[LDA] MgTaRuCo (F-43m), Rh_Co center, 1 in 8 (remark: doubtful: it includes the strain energy of another functional's geometry): substitution energy = -0.9 eV
[SG4] FeSi (iron monosilicide) (Pm-3m), Ge_Si center, 1 in 16: substitution energy = 1.3 eV
[PBEsol] TiIrCoSi (F-43m), In substituting for Si, 1 in 8 (remark: not the ground state): substitution energy = 1.2 eV
[rVV10] YSb4Te7 (P-3m1), Nb substituting for Sb (6-fold site), 1 in 12 (remark: doubtful): substitution energy = 0.6 eV
[r2SCAN] ZrCo5 (F-43m), Au_Co center (16-fold site), 1 in 20: substitution energy = -0.5 eV
[PBEsol] NaBTiO4 (I-4), In_B center, 1 in 5: substitution energy = 3.5 eV
[r2SCAN+rVV10+SOC] Ga5Al2As6Sb (R3m), Mg_Al center (next to 4 As), 1 in 6 (remark: doubtful: it includes the strain energy of another functional's geometry): substitution energy = 0.6 eV
[r2SCAN] Cu9GaAl2 (P4/mmm), Pb_Al center, 1 in 8: substitution energy = 2.3 eV
[r2SCAN] ZrI2 (zirconium diiodide), Br_I center (site 1 of 2) in a sheet, 1 in 24: substitution energy = -0.6 eV
[PET-OMat-S (machine-learned potential)] Te4O9 (R-3), Hf substituting for Te (6-fold site), 1 in 16 (remark: doubtful: it includes the strain energy of another functional's geometry): substitution energy = -5.6 eV
[r2SCAN+D3(BJ)-ATM] Zn2TiO4 (P4322), As substituting for Zn (6-fold site), 1 in 8: substitution energy = 3.3 eV
[PET-OMat-S (machine-learned potential)] WFe4Al (F-43m), Ga_Al center, 1 in 4: substitution energy = 0.7 eV
[MS0] Cr23C6 (Fm-3m), Lu substituting for Cr (3-fold site), 1 in 23 (remark: doubtful: it includes the strain energy of another functional's geometry): substitution energy = 1.9 eV
[r2SCAN] NiAs-type aluminum arsenide, Co_Al center, 1 in 18: substitution energy = 1.0 eV
[r2SCAN] NbAs (niobium arsenide) (I41md), In_Nb center, 1 in 18 (remark: doubtful): substitution energy = 3.4 eV
[r2SCAN] Ga2S2Te (I41md), As_Ga center, 1 in 12: substitution energy = 2.7 eV